Within GGA-PBEsol, the (10-10) surface of Sc-Ru-Ir compound Sc3Ru2Ir [P-3m1, no. 164] (7.8 Å thick film) is found to have a surface energy of 2.4 J/m^2.

The (10-10) surface of Sr3PdSn3Bi2 [P-62m] (21.2 Å film) was studied in WC (remark: doubtful: it includes the strain energy of another functional's geometry), where its surface energy equals 0.6 J/m^2.

Within HSE03, the (110) surface of Co-Pt-Zn compound CoPtZn2 [Fm-3m, no. 225] (10.4 Å thick film) (remark: doubtful: it includes the strain energy of another functional's geometry) is found to have a surface energy of -0.4 J/m^2.

Within HISS, the (100) surface of Ta8V [I4/mmm] (9.7 Å film) (remark: doubtful: it includes the strain energy of another functional's geometry) is found to have a surface energy of 2.5 J/m^2.

Within r²SCAN+SOC, the (001) surface of InSn [Pmmn] (6.7 Å film) is found to have a surface energy of 0.2 J/m^2.

The (001) surface of kullerudite (nickel diselenide) (7.3 Å thick film) was studied in HSE (remark: doubtful: it includes the strain energy of another functional's geometry), where its surface energy equals 0.3 J/m^2.

Within MACE-MPA-0 (machine-learned potential), the (001) surface of Co-In compound Co8In [I4/mmm, no. 139] (5.3 Å thick film) is found to have a surface energy of 2.2 J/m^2.

Within DFT-LDA, the (110) surface of Y-Zn-Al compound Y4ZnAl3 [P4/mmm, no. 123] (10.0 Å thick film) (remark: doubtful: it includes the strain energy of another functional's geometry) is found to have a surface energy of 1.4 J/m^2.

Within LAK, the (010) surface of Al2Te3 (aluminum telluride) [Cc, no. 9] (6.3 Å thick film) (remark: doubtful: it includes the strain energy of another functional's geometry) is found to have a surface energy of 0.4 J/m^2.

Within EAM (force field), the (100) surface of Pt6Ag5 [C2/m] (7.4 Å film) is found to have a surface energy of 2.0 J/m^2.

The (10-10) surface of MgPdF6 (magnesium palladium fluoride) [R-3, no. 148] (5.8 Å thick film) was studied in HISS (remark: doubtful: it includes the strain energy of another functional's geometry), where its surface energy equals 1.4 J/m^2.

Within PBEsol+D3, the (100) surface of MgLaAgSi2 (magnesium lanthanum silver silicide) [I-4m2, no. 119] (4.2 Å thick film) (remark: doubtful: it includes the strain energy of another functional's geometry) is found to have a surface energy of 1.5 J/m^2.